Calculated properties

At the r2SCAN level, Cs2Hg3C22 (space group C2/m) shows a crystallographic density D_x of 4.92 g/cm3, a decomposition energy ΔE_d (compound minus competing phases) of 29 meV atom⁻¹, an atomization energy per atom of 6.35 eV atom⁻¹ and a total DOS at the Fermi energy of 0.20 per eV per atom.